Computed values

Pt(PF3)3 + HCl → PtHCl(PF3)3 (gas phase, oxidative addition)
functional: ωB97X-D3(BJ)
Δ‡S at 298 K and 1 bar (singlet PES, referenced to separated reactants): -144.7 J/(mol K)
zero-point vibrational energy contribution to the enthalpy of activation from separated reactants along the singlet path: 1.6 kJ mol⁻¹

amorphous oxide with a metal composition of In:Ga:Zn = 5:1:6, O atom (neighbours Zn at 2.05 Å (which has 4 O), Zn at 2.06 Å (4 O), In at 2.22 Å (5 O), In at 2.28 Å (5 O); H at 2.14 Å; 2.14 Å from the defect) at interstitial H (charge 0; as H on metal; nearest metals Zn at 1.8 Å, Zn at 1.9 Å, In at 2.1 Å, Zn at 2.1 Å and In at 3.2 Å)
functional: HSE06 on r2SCAN geometries
remark: a learned potential made the glass; the structure isn't a minimum in HSE06; this form is never the stable one in HSE06
local s spin magnetization inside the PAW sphere: 0.008 electrons
p spin population ρ_p inside the atom's PAW sphere: 0.176 electrons

monoclinic P21/c ZrO2 co-doped with Y (12.5%) and Ta (12.5%) on the cation sublattice, relaxed lattice parameters and positions (zero stress), one Zr24Y4Ta4O64 SQS, no configurational averaging
functional: r2SCAN+rVV10
CN_eff(Y): 6.7
average bond length of Y: 2.249 Å
CN_eff(Zr): 6.7
average bond length of Zr: 2.143 Å
CN_eff(Ta): 6.5
average bond length of Ta: 2.044 Å

aqueous equilibrium [TiO2Cl(OH)]²⁻ + Cl⁻ + H2O + H⁺ ⇌ [TiOCl2(OH)2(H2O)]²⁻
functional: r2SCAN-D4/SMD//B3LYP-D4 with 12 explicit outer waters
remark: not checked against measurements, and ωB97M-V/SMD's mean absolute error on binding constants is 1.8 log units; a species often fell apart among outer waters
decadic logarithm of K_eq at 25 °C: 3.7